Simulation summary

P2O3 (space group P21, no. 4), (001) surface | r²SCAN+rVV10 | E_vac − E_VBM 5.95 eV
Lu3Sb5O12 (space group I-43m) | HSE06 | computed VBM–CBM gap 4.21 eV
Pt2Ir (space group P-3m1, no. 164), (0001) surface | r2SCAN | γ_surf 1.72 J m⁻²
PbMnO3 (space group R-3) | r2SCAN | total magnetic moment per atom 0.00 μ_B/atom
TiSb2 (space group I4/mcm), (211) surface | r²SCAN+rVV10 | vacuum work function 4.44 eV
Zr2Sc4CsN7 (space group R-3m, no. 166) | r2SCAN | formation enthalpy -1.84 eV atom⁻¹
Pd4Sb (space group C2/m, no. 12) | r2SCAN | ΔE vs. competing phases 30 meV per atom | DOS(E_F) 0.39 per eV per atom
Pt5Li14B10C10 (space group R-3m, no. 166), (0001) surface | r²SCAN+D4 | γ_surf 0.80 J m⁻²
ZnSr2O3 (space group Immm, no. 71) | r2SCAN | incompressibility 103 GPa
Bi2Ba4S7 (space group R-3m, no. 166) | HSE06 with spin-orbit coupling | computed VBM–CBM gap 0.93 eV
Ho6AsP4 (space group Cmcm, no. 63) | r2SCAN (remark: 4f moments left out) | largest site-resolved magnetic moment 0.06 μB | magnetization 0.00 T | magnitude of the spin polarization at the Fermi level 0.00 %
AlZn2 (space group P-3m1, no. 164), face: (0 0 1) | r²SCAN+rVV10 (remark: 58% if the elements aren't told apart) | fraction of the Wulff shape covered by the predominant {hkl} family 38 %
La5Si4 (space group Pnma) | r2SCAN | formation enthalpy -0.76 eV atom⁻¹
Cu11As (space group P4/mmm, no. 123), (001) surface | r2SCAN | vacuum work function 4.50 eV
CoPrO3 (space group R-3c, no. 167) | r2SCAN | mass per unit volume 7.59 g/cm3 [observed: CoPrO3 (perovskite, Pnma): density = 7.575 g/cm³ (from unit-cell volume)]
orthorhombic Mn2B (space group Fddd), (013) surface | RPBE | RPBE ΔE_ads(*N) -1.15 eV